Calculated properties

With r2SCAN, we obtain for intermetallic Ba2Au4In2Al (#139) an unscreened free-electron (Drude) plasma energy of 5.20 eV, a lowest principal unscreened plasma frequency of 5.14 eV, a lowest plasmon frequency of 10.33 eV, a LSPR quality factor −ε′/ε″ (λ = 633 nm) of 0.82, an α_s (opaque sample) of 34 % and a T_vis of a 10 nm film of 39 %.
With r2SCAN, we obtain for intermetallic Ca2Rh4InGa3 (#115) an interband ε_2 at 3 eV of 8.0 and an interband ε_2 at 5 eV of 4.0.
With r2SCAN+rVV10, we obtain for NaPaSe2 (R-3m) an unscreened free-electron (Drude) plasma energy of 1.17 eV, a lowest plasmon frequency of 15.04 eV, an α_s (opaque sample) of 73 %, a T_vis of a 10 nm film of 80 % and a ⟨ε_2^inter⟩ (800–2500 nm) of 9.6.
With r2SCAN, we obtain for Sr2CaGeO (#123) an average net Bader charge per Sr atom of 1.34 e, an average net Bader charge per Ca atom of 1.37 e, an average net Bader charge per Ge atom of -2.49 e and an average net Bader charge per O atom of -1.56 e.